Computed values

Ti$_{5}$Si$_{3}$ (pentatitanium trisilicide) (P6$_{3}$/mcm), C interstitial (C$_{i}$), in equilibrium with CH$_{4}$ and H$_{2}$ at 1 bar each, compound phases excluded / r2SCAN meta-GGA (remark: not checked against measurements; beyond the dilute limit, so only a formal value) / log₁₀ c$_{eq}$ (dissolved C atoms per host atom, T = 100 °C) 18.9 / log₁₀ c$_{eq}$ (dissolved C atoms per host atom, T = 400 °C) 12.5 / log₁₀ c$_{eq}$ (dissolved C atoms per host atom, T = 800 °C) 9.7
N$_{5}$Ta$_{4}$ (I4/m), C interstitial (C$_{i}$), in equilibrium with CH$_{4}$ and H$_{2}$ at 1 bar each, compound phases excluded / r2SCAN+rVV10 on rescaled r2SCAN geometries (remark: not checked against measurements) / log₁₀ c$_{eq}$ (dissolved C atoms per host atom, T = 100 °C) -47.7 / log₁₀ c$_{eq}$ (dissolved C atoms per host atom, T = 400 °C) -24.5 / log₁₀ c$_{eq}$ (dissolved C atoms per host atom, T = 800 °C) -13.6